Measurements on TiTe2 (hexagonal, P-3m1) find a density of 6.34 g/cm³.
Task: estimate the r²SCAN+D3(BJ) result for TiTe2 (titanium ditelluride) (R3m).
Answer: density 6.087 g/cm³, mean distance to the nearest neighbour 2.783 Å, lattice constant a 3.751 Å, lattice constant c 20.36 Å and mean distance from the Te site to its 3 nearest neighbours 2.784 Å

Task: estimate the r²SCAN result for BaSrSbF (P4/nmm).
Answer: density 4.724 g/cm³, mean distance to the nearest neighbour 3.004 Å, lattice constant a 5.135 Å, lattice constant c 9.749 Å and mean distance from the Sb site to its 4 nearest neighbours 3.269 Å

Task: estimate the r²SCAN result for silver scandium tin sulfide (AgScSnS4) (Imma).
Answer: density 4.259 g/cm³, mean distance to the nearest neighbour 2.524 Å, lattice constant a 7.576 Å, lattice constant b 7.636 Å, lattice constant c 10.78 Å and mean distance from the Sc site to its 6 nearest neighbours 2.599 Å

Task: estimate the r²SCAN result for intermetallic LaLuScAu3 (I4/mmm).
Answer: density 11.79 g/cm³, mean distance to the nearest neighbour 2.987 Å, lattice constant a 4.978 Å, lattice constant c 21.59 Å and mean distance from the Au site to its first shell of neighbours 3.224 Å

Q: What does r²SCAN give for intermetallic Ru2CoAl4 (R-3m)?
A: The density is 6.200 g/cm³, the mean distance to the nearest neighbour is 2.503 Å, the lattice constant a is 4.144 Å, the lattice constant c is 19.93 Å and the mean distance from the Ru site to its 11 nearest neighbours is 2.625 Å.

Q: What does GGA-PBEsol give for SnZnHg4Se4Te2 (Cm) (4 GPa)?
A: The density is 8.446 g/cm³, the mean distance to the nearest neighbour is 2.539 Å and the mean distance from the Sn site to its 4 nearest neighbours is 2.790 Å.

Q: What does r²SCAN give for MnFe7 (Fm-3m)?
A: The density is 7.425 g/cm³.

In the lab, HfTiO4 (Pbcn) shows a density of 7.21 g/cm³.
Q: What does r²SCAN give for HfTiO4 (hafnium titanate) (P2/c)?
A: The density is 6.357 g/cm³, the mean distance to the nearest neighbour is 1.951 Å, the lattice constant a is 5.474 Å, the lattice constant b is 5.486 Å, the lattice constant c is 5.733 Å and the β of the conventional cell is 118.2 °.

Task: estimate the r²SCAN result for rubidium indium iodide (RbInI2) (C2/c).
Answer: density 3.997 g/cm³, mean distance to the nearest neighbour 3.383 Å, lattice constant a 10.41 Å, lattice constant b 10.10 Å, lattice constant c 8.740 Å and β of the conventional cell 124.8 °

Task: estimate the r²SCAN result for Ag2MgGeS2Se2 (Fmm2).
Answer: density 4.612 g/cm³, mean distance to the nearest neighbour 2.379 Å, lattice constant a 7.923 Å, lattice constant b 8.135 Å, lattice constant c 11.95 Å and mean distance from the Mg site to its 4 nearest neighbours 2.547 Å

Q: What does r²SCAN give for Sr2SnO4 (strontium orthostannate) (Pbam)?
A: The density is 5.734 g/cm³, the mean distance to the nearest neighbour is 2.202 Å, the lattice constant a is 6.088 Å, the lattice constant b is 10.10 Å, the lattice constant c is 3.372 Å and the mean distance from the Sr site to its 7 nearest neighbours is 2.575 Å.

Q: What does r²SCAN give for tantalum gallium boride (Ta3GaB3) (Imm2)?
A: The density is 12.50 g/cm³, the mean distance to the nearest neighbour is 2.199 Å, the lattice constant a is 3.098 Å, the lattice constant b is 3.251 Å, the lattice constant c is 17.01 Å and the mean distance from B to its 2 nearest neighbours is 1.983 Å.

Task: estimate the GGA-PBEsol result for PdSiTe (F-43m).
Answer: density 7.041 g/cm³, mean distance to the nearest neighbour 2.718 Å, lattice constant a 6.276 Å and mean distance from the Si site to its 4 nearest neighbours 2.718 Å

Q: What does r²SCAN give for Zn4OTeS2 (P-42m)?
A: The density is 5.047 g/cm³, the mean distance to the nearest neighbour is 2.200 Å, the lattice constant a is 5.342 Å, the lattice constant c is 5.410 Å, the mean distance from S to its 4 nearest neighbours is 2.368 Å and the mean distance from Te to its 4 nearest neighbours is 2.539 Å.

Task: estimate the HSE result for Cd2Si2PSbAs2 (C2).
Answer: density 4.910 g/cm³, mean distance to the nearest neighbour 2.404 Å, lattice constant a 12.42 Å, lattice constant b 5.962 Å, lattice constant c 5.991 Å and β of the conventional cell 117.1 °

Q: What does r²SCAN give for Sc2SeTe (R-3m)?
A: The density is 5.387 g/cm³, the mean distance to the nearest neighbour is 2.769 Å, the lattice constant a is 4.001 Å, the lattice constant c is 19.78 Å and the mean distance from the Te site to its 6 nearest neighbours is 2.999 Å.

Task: estimate the r²SCAN result for cadmium mercury zinc selenide (CdHgZnSe3) (Cm).
Answer: density 6.344 g/cm³, mean distance to the nearest neighbour 2.524 Å, lattice constant a 14.04 Å, lattice constant b 4.215 Å, lattice constant c 6.021 Å and β of the conventional cell 115.3 °

Q: What does GGA-PBEsol give for LuCuSnS3 (P21/m)?
A: The density is 6.281 g/cm³, the mean distance to the nearest neighbour is 2.435 Å, the lattice constant a is 3.835 Å, the lattice constant b is 9.866 Å, the lattice constant c is 6.604 Å and the β of the conventional cell is 106.3 °.

Task: estimate the HSE result for yttrium gallium aluminum nitride (Y2Ga2AlN5) (R-3m).
Answer: density 6.177 g/cm³, mean distance to the nearest neighbour 2.199 Å, lattice constant a 3.183 Å, lattice constant c 38.08 Å and mean distance from the Ga site to its 6 nearest neighbours 2.183 Å

Experiment gives unstrained BeTe (zincblende, F-43m) a density of 5.09 g/cm³ (calculated density).
Q: What does r²SCAN give for BeTe (F-43m) (-2.25% uniaxial strain along [110])?
A: The density is 5.067 g/cm³, the mean distance to the nearest neighbour is 2.431 Å, the shortest distance from Be to its first shell of neighbours is 2.431 Å, the longest distance from Be to its first shell of neighbours is 2.451 Å and the mean transverse strain is 0.445 %.

Q: What does r²SCAN+D3(BJ) give for titanium gold chloride (TiAuCl6) (P-1)?
A: The density is 4.039 g/cm³, the mean distance to the nearest neighbour is 2.349 Å, the lattice constant a is 5.850 Å, the lattice constant b is 6.375 Å, the lattice constant c is 6.414 Å and the mean distance from the Ti site to its 6 nearest neighbours is 2.353 Å.

Task: estimate the r²SCAN result for intermetallic La2Ir2Zn (Immm).
Answer: density 10.97 g/cm³, mean distance to the nearest neighbour 2.778 Å, lattice constant a 4.299 Å, lattice constant b 5.942 Å, lattice constant c 8.622 Å and mean distance from the Ir site to its 10 nearest neighbours 2.964 Å

Q: What does HSE give for ScAl3O6 (P-6m2)?
A: The density is 3.652 g/cm³, the mean distance to the nearest neighbour is 1.920 Å, the lattice constant a is 3.152 Å, the lattice constant c is 11.72 Å and the mean distance from the Al site to its first shell of neighbours is 1.978 Å.

Task: estimate the r²SCAN result for Sn2Sb2Te3Se2 (Cm).
Answer: density 5.897 g/cm³, mean distance to the nearest neighbour 2.857 Å, lattice constant a 13.71 Å, lattice constant b 6.042 Å, lattice constant c 9.731 Å and β of the conventional cell 134.4 °

Task: estimate the r²SCAN result for intermetallic BaSr3Ga4In4 (Pm).
Answer: density 5.762 g/cm³, mean distance to the nearest neighbour 2.959 Å, lattice constant a 8.090 Å, lattice constant b 4.930 Å, lattice constant c 8.226 Å and β of the conventional cell 90.08 °

Q: What does r²SCAN give for LuBiO4 (C2/c)?
A: The density is 9.748 g/cm³, the mean distance to the nearest neighbour is 2.082 Å, the lattice constant a is 7.170 Å, the lattice constant b is 10.98 Å, the lattice constant c is 5.202 Å and the β of the conventional cell is 131.8 °.

Q: What does r²SCAN give for Sr4Sn2Si3Ge (Cm)?
A: The density is 4.513 g/cm³, the mean distance to the nearest neighbour is 2.837 Å, the lattice constant a is 7.858 Å, the lattice constant b is 9.369 Å, the lattice constant c is 7.695 Å and the β of the conventional cell is 104.7 °.

Task: estimate the r²SCAN result for AlIn2P3 (P6322).
Answer: density 4.958 g/cm³, mean distance to the nearest neighbour 2.678 Å, lattice constant a 6.534 Å, lattice constant c 6.332 Å, mean distance from Al to its 6 nearest neighbours 2.663 Å and mean distance from In to its 6 nearest neighbours 2.708 Å

Q: What does r²SCAN give for CdGa2GeAs4 (I-42m)?
A: The density is 5.405 g/cm³, the mean distance to the nearest neighbour is 2.468 Å, the lattice constant a is 5.809 Å, the lattice constant c is 11.37 Å and the mean distance from the Ge site to its 4 nearest neighbours is 2.437 Å.

Q: What does r²SCAN give for intermetallic SrAuAl3 (I4mm)?
A: The density is 5.677 g/cm³, the mean distance to the nearest neighbour is 2.742 Å, the lattice constant a is 4.340 Å, the lattice constant c is 11.35 Å and the mean distance from the Al site to its first shell of neighbours is 2.674 Å.

Q: What does r²SCAN give for Ge2C (I-4m2)?
A: The density is 5.770 g/cm³, the mean distance to the nearest neighbour is 2.099 Å, the lattice constant a is 3.481 Å, the lattice constant c is 14.94 Å and the mean distance from the C site to its 4 nearest neighbours is 2.053 Å.

Task: estimate the GGA-PBEsol result for SnGeS4 (P-42c).
Answer: density 3.572 g/cm³, mean distance to the nearest neighbour 2.261 Å, lattice constant c 9.374 Å and mean distance from the S site to its 2 nearest neighbours 2.327 Å